Calculated properties

With LAK, we obtain for interstitial O in a stack of monoclinic HfO2(010) between TiN(001) electrodes with 3.7 more O per nm² (6.9 Å from the electrode's outer plane at interface 1, in the monoclinic HfO2, 9.4×10¹³ per cm²) (remark: one site in one model; the defect moves or rebonds away from this site; a lone defect's would differ; only one void was searched; not checked against measurements) a formation energy at the metal gate Fermi level, chemical potential from O$_2$ molecules of -0.85 eV.
Calculations on Ti on Al's site in a stack of amorphous Al2O3 between Ru(0001) electrodes (2.3 Å from the electrode's outer plane at interface 1, at a site bonded to 3 O + 2 Ru, 10.5×10¹³ per cm²) with DFT-r2SCAN (remark: one site in one model; not checked against measurements) yield a formation energy at the electrode's Fermi level (against hcp Ti and fcc Al) of 0.12 eV.